## MgSnP2 [I-42d]
AFQMC on the volume (against r2SCAN) results
AFQMC volume correction: -1.4 %

## rock-salt cesium hydride [Fm-3m]
AFQMC on the volume (against r2SCAN+rVV10) results
AFQMC volume correction: 0.8 %

## Be4Si2BPN8 [P1]
AFQMC on the volume (against r2SCAN) results
AFQMC volume correction: 0.4 %

## Rb2Sn2O3 [R-3m]
AFQMC on the volume (against r2SCAN) results
AFQMC volume correction: -3.0 %